Computed values

reaction Hf(CH3O)(MeCp)2N* → Hf(CH3O)(MeCp)2* + N* on Hf/N-terminated HfN(100) by r2SCAN+rVV10//rev-vdW-DF2 (remark: the same calculation in rev-vdW-DF2 missed its lab check) => activation energy from the adsorbed reactant 2.79 eV
polar orthorhombic (Pca21) HfO2 with Al on 12.5% of the cation sites and compensating vacancies on 3.12% of the O sites, (111) thin film, in-plane biaxial strain -2%, one Hf28Al4O62 quasirandom supercell, homogeneous ferroelectric switching with the path passing through the tetragonal polymorph by LDA (remark: not checked against measurements; a more distorted form of the stress-free polar phase is lower; the tetragonal structure is distorted) => transition-state energy for polarization switching, relative to the initial polar state 17.3 meV per formula unit, energy difference between the reversed and initial states at fixed dopant positions -2.5 meV per formula unit, spontaneous polarisation along c, taken as half the switched charge 45.6 μC/cm2
HNMe2 adsorbed on bare monoclinic WO3(001), coverage 0.92 per nm², intact by r2SCAN+rVV10 => Q_Bader(adsorbate), net 0.15 e, vacuum energy level shift on adsorption -0.74 eV
amorphous ternary oxide containing gallium and zinc in a mole ratio of 1 to 1, O atom (bonded to 1 Ga and 2 Zn; 3.44 Å from the defect) at an O vacancy holding one H (charge +1; as H on metal; the missing O was bonded to 1 Ga and 3 Zn; nearest metals Zn at 1.9 Å, Zn at 1.9 Å, Ga at 2.0 Å, Zn at 2.4 Å and Zn at 3.7 Å) by r2SCAN (remark: such values missed their lab check; a learned potential made the glass) => ¹⁷O C_Q 5.33 MHz, η (EFG) 0.62
amorphous In-Ga oxide (In:Ga = 3:1), Ga atom (bonded to 4 O; 2.67 Å from the defect) at interstitial H (charge -1; as H on metal; nearest metals In at 1.9 Å, In at 2.0 Å, Ga at 2.7 Å, In at 3.2 Å and In at 3.2 Å) by r2SCAN (remark: not checked against measurements; a learned potential made the glass; usually not the lowest form at this charge; includes a lasting rearrangement of the glass; without the cell's charged background, about 0.2 eV higher per unit of positive charge; with the core hole its sign may differ) => initial-state ΔBE(Ga 1s) vs. the Ga mean in the defect-free film 0.16 eV, Ga 1s binding energy shift in the initial-state approximation, relative to the same atom without the defect 0.31 eV
monoclinic ZrO2, Er_{Zr} defect by r2SCAN with HSE06 band edges (remark: the host's gap may be too narrow; the carriers probably lie mostly on the host's atoms; this method missed its lab check; 4f levels left out) => (+/-) defect level above the top of the valence band 0.78 eV, (+/-) defect level below the bottom of the conduction band 4.42 eV
amorphous In-Zn oxide (In:Zn = 1:2), O atom (bonded to 2 In and 2 Zn at 1.97 to 2.22 Å), defect-free, quenched sample 4 by LAK on r2SCAN geometries (remark: such values missed their lab check; a learned potential made the glass) => ¹⁷O C_Q -1.15 MHz
amorphous InGaZnO4 with a surface OH density of 6.9 nm⁻², O atom (in BClHO; bonded to H and B; donating an H bond to O) of the adsorbed product of the step O-BCl2* + H2O → O-BCl(OH)* + HCl (earlier: BCl3 binds at O-H and loses Cl as HCl), adsorbed at a surface density of 0.86 × 10¹⁴ per cm² by HSE06 ΔSCF on r2SCAN+rVV10 geometries (remark: not checked against measurements; one small patch, and a learned potential made the glass; the surface is metastable, as it has a lower form; the product may have lower forms) => ΔE_B(O 1s) relative to O bound to 2 H in H2O(g) -3.06 eV
3C-SiC, Be_{Si} defect, 3C, charge state -1, S = 1/2, approx. C_3v symmetry by PBEsol on HSE06 geometries => total spin population on the Be atoms 0.05 electrons, total spin population on the C atoms 0.87 electrons, total spin population on the Si atoms 0.08 electrons
orthorhombic Hf0.5Zr0.5O2 sandwiched between W(001) electrodes with 6.0 additional O atoms/nm², O atom (bonded to 1 Al at 1.84 Å, 2 Zr at 2.12 to 2.29 Å and 1 W at 2.31 Å; bonded to the added Al; 1.4 Å outside the electrode's outer plane that the polarization points towards) at Al on W's site (0.6 Å outside the electrode's outer plane that the polarization points towards) in a stack by PBEsol ΔSCF on r2SCAN geometries (remark: atoms' shifts narrowly missed their lab check; one small model of the interface; the stack has a lower, rebuilt form) => O 1s chemical shift relative to the same atom in the absence of the defect -0.44 eV, O 1s core-level shift in the initial-state approximation, with respect to the same atom in the absence of the defect -0.59 eV, final-state contribution to the O 1s core-level shift relative to the same atom without the defect 0.15 eV
Si(100)-2×1 saturated with coadsorbed OH and H (one pair per dimer, all OH on one side of the row), reaction O-H* + O-InMe2* → (O)2InMe* + CH4 (later ligand exchange; following O-H* + InMe3 → O-InMe2* + CH4; the grafted In is bonded to one O and one OH of the surface), 1.18 nm² surface cell by transition-state theory on HSE06-D3(BJ)//r2SCAN+rVV10 with a ωB97M-V cluster correction (remark: r2SCAN+rVV10 missed its lab check on barriers) => common logarithm of the barrier-crossing rate coefficient in s⁻¹ at 100 °C -3.2, common logarithm of the barrier-crossing rate coefficient in s⁻¹ at 200 °C 0.1, common logarithm of the barrier-crossing rate coefficient in s⁻¹ at 300 °C 2.3, common logarithm of the barrier-crossing rate coefficient in s⁻¹ at 400 °C 3.8
α-Al2O3 in R-3c, Y on Al's site next to interstitial O, charge +2, spin 1, about C1 symmetry, nucleus: O with 4 Al at 1.87 to 1.99 Å, 2.48 Å from the atom with the most spin by PBEsol on HSE06 geometries => ¹⁷O Fermi contact term -2.89 MHz, anisotropic ¹⁷O hyperfine coupling constant b (A∥ = a + 2b) -7.68 MHz, ¹⁷O C_Q 1.12 MHz, Voronoi spin population of the atom 0.094 electrons
adsorbate-free Ta(110) surface, ordered monolayer of the sulfonic acid C6H6O3S (R-SO3H → RSO3* + ½ H2, R = phenyl), 3.72 molecules/nm², 2 per cell by r2SCAN+rVV10 on rev-vdW-DF2 geometries (remark: not checked against measurements; a ring has leant over, and binds through its carbons) => average reaction energy per adsorbate (uncoated surface and gas as reference, negative = favourable) -4.03 eV
H-precovered AlN(000-1), reaction GaCH3(g) → GaCH3* (adsorption of a growth species), H coverage of 3/4 monolayer, surface supercell of 1.00 nm² by HSE06-D3(BJ)//r2SCAN+rVV10 (remark: not checked against measurements) => adsorption energy E_ads (negative if bound) -1.37 eV
restructured bare (010)-oriented beta-Ga2O3 surface after exchanging 7.3 × 10¹⁴ O atoms/cm² for 2 F apiece, removal of one surface atom as GaF3(g), surface unit cell of 1.37 nm² by RPBE//r2SCAN+rVV10 (remark: not checked against measurements; a rebuilt layer, which a real surface needn't reach; an upper bound) => removal energy at the easiest site found, with any ligands taken from the surface 2.26 eV
H-free a-SiO_xC_y with 9 at.% C (cell composition Si42C10O64), reaction Si-C + CH3OH → Si-OCH3 + H-C of one molecule with one Si-C bond, scission of one typical 1.93 Å bond, first shell of attacked Si: 2 O + 2 C, of departing C: 4 Si, Si–C–Si angles involving this bond 109°, 113° and 117° by transition-state theory on r2SCAN+rVV10 (remark: not checked against measurements; the glass is a bond-switching model; other bonds change too; may be several orders of magnitude too high; includes the molecule's move from another atom, where it may react more easily; no tunnelling or back reaction) => log₁₀ of the elementary-step rate constant in s⁻¹ once the molecule has reached the bond, at 25 °C -53.6
Ti-substituted Pca2₁ HfO2, 6.25% of cation sites, ε = +1% (biaxial), (001) film, Hf30Ti2O64 SQS supercell, uniform P reversal, oxygen moving across the cation planes via a Pbcm structure by PBEsol (remark: not checked against measurements) => transition-state energy for polarization switching, relative to the initial polar state 160.4 meV per formula unit, energy difference between the reversed and initial states at fixed dopant positions 0.1 meV per formula unit, spontaneous polarisation along c, taken as half the switched charge 70.6 μC/cm2
*MoCl5 → *MoCl4 + *Cl on Mo(321) predosed with boron to 16.2 atoms nm⁻², 1.11 nm² surface supercell by optB88-vdW//rev-vdW-DF2 (remark: the same calculation in rev-vdW-DF2 missed its lab check on clean surfaces' barriers; it may split as it lands; the search may have missed a lower arrangement of the layer) => activation energy from the adsorbed reactant 0.18 eV
amorphous In-Ga-Zn oxide (In:Ga:Zn = 5:1:3), Ga atom (bonded to 4 O; 3.17 Å from the defect) at interstitial H (charge -1; as H on metal; nearest metals In at 2.0 Å, In at 2.0 Å, Zn at 2.6 Å, Zn at 3.0 Å and Ga at 3.2 Å) by r2SCAN (remark: not checked against measurements; a learned potential made the glass; usually not the lowest form at this charge; without the cell's charged background, about 0.2 eV higher per unit of positive charge; with the core hole its sign may differ) => initial-state ΔBE(Ga 1s) vs. the Ga mean in the defect-free film 0.33 eV, Ga 1s binding energy shift in the initial-state approximation, relative to the same atom without the defect 0.12 eV
reaction CuH* → Cu* + H* on Al/Cu-terminated θ-CuAl2(101) by r2SCAN+rVV10//rev-vdW-DF2 (remark: the same calculation in rev-vdW-DF2 missed its lab check) => activation energy from the adsorbed reactant 0.02 eV
ferroelectric orthorhombic HfO2, (V_{O}–H_{i}) defect complex, charge -3, at a 3-fold site of O, C1 symmetry, local vibrational mode: the highest of 3 by r2SCAN (remark: the structure may be metastable in r2SCAN) => harm. freq. 1865 1/cm, harmonic frequency with the defect's H replaced by D 1325 1/cm
pristine (110) face of RuAl, ordered monolayer of the amine C8H19N (R-NH2 → RNH2*, R = octyl), 3.19 molecules/nm², 2 per cell by BEEF-vdW on rev-vdW-DF2 geometries (remark: not checked against measurements; r2SCAN+rVV10's magnetism here may be an artefact) => average reaction energy per adsorbate (uncoated surface and gas as reference, negative = favourable) -1.20 eV, substrate work function before coating 4.91 eV
otherwise clean Si(001)-2×1, with its top three layers of Ge, reaction Cl* + H* → HCl(g) (recombinative desorption) at the two atoms of one dimer (Ge-Cl and Ge-H), 2.36 nm² cell by rev-vdW-DF2//r2SCAN+rVV10 (remark: r2SCAN+rVV10 missed its lab check on barriers) => energy barrier 1.41 eV, backward barrier from the adsorbed products 0.11 eV, overall reaction barrier, maximum energy rise from any state to a subsequent state, including product desorption 1.56 eV
InAlP2:Sn (P-4m2, [Sn] = 3.4×10²⁰ cm⁻³, 3.12% of Al sites), non-SOC calculation, ordered alloy host at its undoped r2SCAN lattice constants, periodic neutral impurity array by r2SCAN (remark: not checked against measurements; its carriers are neither clearly free nor bound) => theoretical mean energy of the majority-spin Sn s level in the gap relative to the VBM 1.83 eV, theoretical onset of the majority-spin Sn s-derived gap state above the VBM 1.60 eV, theoretical E_top(Sn s, majority spin, in gap) − E_VBM 1.90 eV, majority-spin in-gap Sn s level occupation 86 %, share on Sn of the majority-spin Sn s level in the gap 29 %